{"compound": "SrPdCu2", "space_group": "R-3m, no. 166", "system": "on the lattice of SrAgCu2", "method": "mBEEF", "average vF [10⁵ m/s]": 6.885}
{"compound": "CoPdNi4", "space_group": "P3m1, no. 156", "system": "-1.2% uniaxial strain along [11-20]", "method": "HISS", "remark": "doubtful: the cell isn't fully relaxed", "electronic density of states near the Fermi level (within about 0.2 eV) [states/eV per atom]": 0.286, "spin polarization near the Fermi level [%]": -21.47, "maximum site-projected spin moment [Bohr magnetons]": 1.997, "elastic strain energy [meV/atom]": -50.74, "stress along the uniaxial loading direction (positive for tension) [GPa]": -4.127}
{"compound": "AgCuF6", "space_group": "R-3, no. 148", "system": "+1.2% biaxial strain in the (11-20) plane", "method": "HISS", "wavenumber of the lowest-lying optical phonon at the Brillouin zone centre (negative if imaginary) [cm-1]": 112.4}
{"compound": "Pt2Pb3Se2Te3", "space_group": "R3m, no. 160", "method": "DFT (LDA)", "computed band-gap energy [eV]": 0.00}
{"compound": "CaNi4O8", "space_group": "R-3m, no. 166", "method": "PBEsol+SOC", "electronic density of states near the Fermi level (within about 0.4 eV) [states/eV per atom]": 0.574, "maximum site-projected spin moment [Bohr magnetons]": 1.303, "largest single-atom μ_orb (magnitude) [Bohr magnetons]": 0.099}
{"compound": "Ca4BiTe2I", "space_group": "I4/mmm, no. 139", "method": "DFT (PBEsol)", "elastic tensor component C13 [GPa]": 12.26, "elastic tensor component C33 [GPa]": 69.74, "elastic tensor component C44 [GPa]": 15.47, "Poisson's ratio νH in the Hill approximation": 0.243, "longitudinal sound speed in the polycrystalline material [km s⁻¹]": 3.633, "aggregate shear-wave velocity VS [km s⁻¹]": 2.118}
{"compound": "InGa6N5As2", "space_group": "R3m, no. 160", "method": "hybrid DFT (HSE06)", "computed band-gap energy [eV]": 0.00}
{"compound": "CdBe3S3Se", "space_group": "Pmm2, no. 25", "system": "+1.5% uniaxial strain along [100]", "method": "hybrid DFT (HSE06)", "a [Å]": 3.666, "cell length b [Å]": 3.611, "unit-cell parameter c [Å]": 10.59, "mass density [g cm⁻³]": 3.727, "average nearest-neighbor distance ⟨dNN⟩ [Å]": 2.197, "minimum first-shell distance around Cd [Å]": 2.504}
{"compound": "dimanganese boride (Mn2B)", "space_group": "I4/mcm, no. 140", "system": "-1% biaxial strain in the (100) plane", "method": "DFT (r2SCAN)", "remark": "without LO-TO splitting", "ω_max(Γ) [cm-1]": 653}
{"compound": "cobalt digermanide (CoGe2)", "space_group": "I4/mcm, no. 140", "method": "DFT (LDA)", "ΔEf [eV/atom]": -0.24}
{"compound": "Ge4SSe3", "space_group": "Pmmm, no. 47", "method": "DFT (r2SCAN)", "remark": "without LO-TO splitting", "ω_max(Γ) [cm-1]": 192}
{"compound": "La2CoAg3Si4", "space_group": "C222, no. 21", "method": "DFT (PBEsol)", "remark": "not the ground state", "magnetic moment [μ_B/atom]": 0.07}
{"compound": "Be2Zn3CdTe6", "space_group": "P1", "method": "DFT (r2SCAN)", "me* [mₑ]": 0.17}
{"compound": "Sc4Cu3Ag", "space_group": "Im-3m, no. 229", "method": "DFT (LDA)", "V/N [Å³ per atom]": 16.6}
{"compound": "Ti4Zr4Bi3Sb", "space_group": "Amm2, no. 38", "method": "SOGGA", "electronic density of states near the Fermi level (within about 0.4 eV) [states/eV per atom]": 0.992}
{"compound": "Pt2CuIn", "space_group": "Cmmm, no. 65", "method": "optPBE-vdW", "V/N [Å³ per atom]": 16.2}
{"compound": "barium indium oxide (Ba2In2O5)", "space_group": "P4/mmm, no. 123", "method": "hybrid DFT (HSE06)", "wavenumber of the lowest-lying optical phonon at the Brillouin zone centre (negative if imaginary) [cm-1]": 45.12}
{"compound": "Zn6Te5O", "space_group": "Pm", "method": "DFT (PBEsol)", "V/N [Å³ per atom]": 24.8}
{"compound": "TiZrB2", "space_group": "Amm2", "system": "on the lattice of TiTaB2", "method": "vdW-DF-cx", "electronic density of states near the Fermi level (within about 0.2 eV) [states/eV per atom]": 0.682, "average vF [10⁵ m/s]": 3.285}
{"compound": "Hf4AlPb", "space_group": "I422, no. 97", "method": "DFT (r2SCAN)", "V/N [Å³ per atom]": 21.5}
{"compound": "Cu7Si", "space_group": "Fm-3m", "method": "DFT (PBEsol)", "remark": "doubtful: the k-mesh, or the interpolation on it, may be too coarse", "electronic density of states near the Fermi level (within about 0.2 eV) [states/eV per atom]": 0.279}
{"compound": "CaScGa", "space_group": "P4/nmm, no. 129", "method": "PET-MAD-S 1.6 (machine-learned potential)", "V/N [Å³ per atom]": 26.1}
{"compound": "CoMn", "space_group": "Pm-3m, no. 221", "method": "vdW-DF", "remark": "without LO-TO splitting", "ω_max(Γ) [cm-1]": 241}
{"compound": "PdIn2", "space_group": "I4/mcm", "system": "+0.8% biaxial strain in the (100) plane", "method": "MACE-MPA-0 (machine-learned potential)", "V/N [Å³ per atom]": 21.3}